crystal & symmetry & case & functional & remark & result \\
\hline
ordered Hf₀.₅Zr₀.₅O₂ & No. 7 & Oᵢ, ferroelectric orthorhombic phase with alternating (001) planes of Hf and Zr, q = 0, at the O site neighboring 2 Zr at 2.04–2.16 Å and 1 Hf at 2.13 Å & r2SCAN & such values missed their lab check & initial-state O 1s BE shift vs. pristine bulk (one atom, 0.0 Å from defect center) 2.04 eV; initial-state O 1s BE shift vs. pristine bulk (one atom, 1.5 Å from defect center) 2.37 eV; oxygen 1s initial-state chemical shift in binding energy, referenced to the perfect lattice and averaged over the 2 atoms in the lower-valued of 2 distinct sets lying 2.5 Å from the centre of the defect -0.12 eV; initial-state O 1s core-level binding energy shift relative to the pristine crystal for an atom 2.5 Å from the defect center (higher value of 2 inequivalent site types at that distance) -0.03 eV; initial-state O 1s BE shift vs. pristine bulk (one atom at 2.7 Å from the defect center, lower-valued of 2 distinct environments there) 0.02 eV; initial-state O 1s core-level binding energy shift relative to the pristine crystal for an atom 2.7 Å from the defect center (higher value of 2 inequivalent site types at that distance) 0.11 eV \\
monoclinic hafnia & No. 14 & Al_{Hf}–F_{O} pair, q = 0, 3-fold coordinated O site, host O–Hf bond lengths 2.04–2.14 Å & r2SCAN & such values missed their lab check & initial-state O 1s BE shift vs. pristine bulk (one atom at 2.0 Å from the defect center, lower-valued of 2 distinct environments there) -0.23 eV; initial-state O 1s core-level binding energy shift relative to the pristine crystal for an atom 2.0 Å from the defect center (higher value of 2 inequivalent site types at that distance) -0.16 eV; initial-state O 1s BE shift vs. pristine bulk (one atom, 2.3 Å from defect center) -0.29 eV; initial-state O 1s BE shift vs. pristine bulk (one atom at 2.5 Å from the defect center, lower-valued of 2 distinct environments there) -0.58 eV; initial-state O 1s core-level binding energy shift relative to the pristine crystal for an atom 2.5 Å from the defect center (higher value of 2 inequivalent site types at that distance) -0.23 eV; initial-state O 1s BE shift vs. pristine bulk (one atom, 3.0 Å from defect center) 0.01 eV \\
α-quartz silica & No. 154 & B_{Si}–Ge_{Si} pair, q = -1 & r2SCAN & such values missed their lab check & initial-state O 1s BE shift vs. pristine bulk (one atom, 2.9 Å from defect center) -0.76 eV; initial-state Si 2p BE shift vs. pristine bulk (one atom, 3.3 Å from defect center) -1.10 eV; initial-state Si 2p BE shift vs. pristine bulk (one atom at 3.6 Å from the defect center, lower-valued of 2 distinct environments there) -1.13 eV; initial-state Si 2p core-level binding energy shift relative to the pristine crystal for an atom 3.6 Å from the defect center (higher value of 2 inequivalent site types at that distance) -0.77 eV; initial-state O 1s BE shift vs. pristine bulk (one atom, 3.6 Å from defect center) -0.94 eV; initial-state Si 2p BE shift vs. pristine bulk (one atom, 3.8 Å from defect center) -1.12 eV \\
α-aluminum oxide & No. 167 & Si_{Al}–Oᵢ pair, q = -1 & r2SCAN & such values missed their lab check & initial-state O 1s BE shift vs. the perfect crystal (avg. of 2 atoms, 6.3 Å from defect center) -0.85 eV \\
IGZO (InGaZnO₄) & No. 10 & Fᵢ, row-ordered Ga/Zn, charge state -1 & r2SCAN & such values missed their lab check & mean initial-state O 1s binding energy shift from the pristine crystal for 2 atoms at 2.4 Å from the defect centre, 3rd highest in value of 3 inequivalent sets there -0.86 eV; oxygen 1s initial-state chemical shift in binding energy, referenced to the perfect lattice, for the atom with the 2nd highest value among 3 distinct kinds lying 2.4 Å from the centre of the defect -0.78 eV; average O 1s BE shift vs. the defect-free crystal in the initial-state approximation (3 atoms 2.4 Å from the defect centre, highest-valued of 3 groups at this distance) -0.48 eV; initial-state O 1s BE shift vs. pristine bulk (one atom at 3.4 Å from the defect center, lower-valued of 2 distinct environments there) -0.48 eV; initial-state O 1s core-level binding energy shift relative to the pristine crystal for an atom 3.4 Å from the defect center (higher value of 2 inequivalent site types at that distance) -0.19 eV; initial-state O 1s BE shift vs. pristine bulk (one atom, 3.6 Å from defect center) -0.40 eV \\
monoclinic ZrO2 & P21/c & Pd on Zr's site, charge -2 & r2SCAN & such values missed their lab check & initial-state O 1s BE shift vs. pristine bulk (one atom, 3.2 Å from defect center) -0.28 eV \\